crystal  space group  case  functional  remark  result
bare Cu(100)  -  ordered monolayer of the carboxylic acid C7HF5O2 (R-COOH → RCOO* + ½ H2, R = pentafluorophenyl), 3.16 molecules per nm², 2 per cell  BEEF-vdW on rev-vdW-DF2 geometries  not checked against measurements  ΔE_rxn per molecule (vs uncoated surface + gas, negative if favourable) -1.07 eV; work function of the surface without the monolayer 4.73 eV
amorphous In-Ga oxide (In:Ga = 2:1)  -  In atom (bonded to 6 O; to 5 O without the defect; 2.65 Å from the defect) at interstitial H (charge -1; as a hydroxyl; nearest metals In at 2.5 Å, Ga at 2.6 Å, In at 2.6 Å, In at 2.7 Å and In at 3.3 Å)  r2SCAN  such values missed their lab check, which had only other elements; a learned potential made the glass; metals trap two of the electrons, and in HSE06 such forms are almost never as stable as charge +1  nuclear quadrupole interaction constant C_Q(¹¹⁵In) -166 MHz; η (EFG) 0.47
bulk diffusion of Nb in Ir  -  -  PBEsol  the same calculation in r2SCAN missed its lab check  migration energy of the Nb–vacancy pair on Ir sites 2.93 eV
cubic gallium(III) antimonide  -  strontium-for-gallium substitution, with the pure elements as reservoirs  HSE06  an unsure finite-size correction; not checked against measurements  formation energy for E_F in the middle of the band gap 0.97 eV; stable charge state q at midgap E_F -1 e; formation energy (charge 0, Fermi level at VBM) 1.28 eV; formation energy (charge -1, Fermi level at VBM) 1.41 eV
one O atom on free-standing graphene with a divacancy  -  where it lands  r²SCAN+rVV10  bonds of the sheet break open  distance d from the membrane midplane 0.00 Å; Bader charge on O -1.18 e; local magnetic moment of O (PAW sphere) 0.00 μB; minimum interatomic distance d_min between guest oxygen and the sheet's carbon 1.35 Å; maximal single-atom displacement in the host sheet 0.29 Å; total magnetic moment 0.00 μB
cubic elemental rhodium  Fm-3m, cubic  brittle cleavage parallel to the (211) crystallographic plane, cut between atomic planes 0.78 Å apart  PBEsol on rescaled r²SCAN geometries  not checked against measurements; may be of another magnetic state  Griffith work of fracture after relaxation in a 1×1 in-plane cell (both fracture surfaces together) 5.66 J/m^2; rigid decohesion energy (sum over both surfaces, no relaxation) 5.83 J/m^2; ideal cleavage strength (rigid separation, estimated at the opening where the r2SCAN stress peaks) 36.4 GPa
reaction vtms* → Si(CH3)3* + CH2CH* on Al/Cu-terminated η2-CuAl(001) (axes b < c < a)  -  vtms: vinyltrimethylsilane, SiC5H12  rev-vdW-DF2  -  r(C···Si) of the scissile bond in the transition structure 2.69 Å; modulus of the imaginary harmonic frequency of the transition structure on a rigid slab 111 cm-1; Q_ads^TS (Bader, net) -1.33 e; ΔZPE‡ (forward) -0.03 eV
a-Ir54Ta36N10  -  melt-quenched  PBEsol  a learned potential made the glass  typical nearest-neighbor distance r_NN among N atoms 2.81 Å; typical nearest-neighbour distance from N to Ta 2.03 Å; typical nearest-neighbour distance from N to Ir 2.22 Å; typical nearest-neighbor distance r_NN among Ta atoms 3.04 Å; typical nearest-neighbour distance from Ta to Ir 2.58 Å; typical nearest-neighbor distance r_NN among Ir atoms 2.62 Å
wurtzite-type Al0.67Sc0.33N(0001) capacitor with Ti-terminated TiN(111) electrodes at zero bias  -  8 cation planes thick, ordered alloy with zigzag chains of the rarer cation, rock-salt TiN strained to fit the film, abrupt single-domain model, with Al in place of all the outermost cations at its top interface, polarized away from the top interface, planes counted from the interface that the polarization points away from  r²SCAN+rVV10  not checked against measurements; the electrode is strained by up to 5.6%  out-of-plane polar off-centering of cations relative to anions in cation plane 1 0.54 Å; out-of-plane polar off-centering of cations relative to anions in cation plane 2 0.53 Å; out-of-plane polar off-centering of cations relative to anions in cation plane 3 0.55 Å; out-of-plane polar off-centering of cations relative to anions in cation plane 4 0.54 Å; out-of-plane polar off-centering of cations relative to anions in cation plane 5 0.54 Å; out-of-plane polar off-centering of cations relative to anions in cation plane 6 0.54 Å
polar o-phase (Pca21) Hf0.5Zr0.5O2 (001) layer between two grounded Si-terminated CoSi2 (001) contacts  -  8 cation planes thick, ordered alloy, fluorite-type CoSi2 strained to fit the film, abrupt single-domain model, polarization counted from cubic fluorite, with 1/2 N added for each outermost cation at its top interface, at the top electrode  PBEsol on r²SCAN+rVV10 geometries  the same calculation in r2SCAN+rVV10 missed its lab check; the electrode is strained by up to 5.1%; includes any change in the interface's bonding  n-type SBH difference between polarization states (away from minus toward the electrode) 0.20 eV
cubic yttrium sesquioxide  -  germanium-for-yttrium substitution, on the Y site with 6 O neighbours at a mean 2.28 Å, net spin 0 μB at charge +1 and 1 μB at charge 0  DD-r²SCAN  one charge is never the lowest (negative U); from an extrapolated curve; such values missed their lab check  reorganization energy in charge state 0, from the optimized geometry of charge state +1 2.04 eV
HfO2(-111) (monoclinic, clean surface)  -  N atom (in C6H4N3; bonded to 2 N, and to Hf of the surface) of reacted benzotriazole (split into C6H4N3 (on Hf) and H (on O)), coverage 0.76 per nm²  r²SCAN ΔSCF on r²SCAN+rVV10 geometries  not checked against measurements; other products may be lower  core-level N 1s binding-energy shift (relative to N bonded to 2 N in gaseous benzotriazole) -0.93 eV; initial-state part of the N 1s shift (relative to N bonded to 2 N in gaseous benzotriazole) 0.58 eV; final-state (screening) part of the N 1s shift (relative to N bonded to 2 N in gaseous benzotriazole) -1.51 eV